{"formula": "Mo2VN", "sg": "P63/mmc, no. 194", "xc": "AM05", "remark": "doubtful: it includes the strain energy of another functional's geometry", "formation energy [eV/atom]": -0.05}